DFT results

Calculations on the tetragonal CuAg$_9$(110) surface (P4/m, no. 83) (13.5 Å thick) with SCAN+rVV10 (remark: doubtful: it includes the strain energy of another functional's geometry) yield a surface energy of 1.4 J/m2. With r2SCAN, we obtain for the tetragonal ordered Mg$_{0.4}$Zn$_{0.6}$S(100) surface (I$\bar{4}$m2, no. 119) (7.7 Å thick) a surface energy of 0.6 J/m2.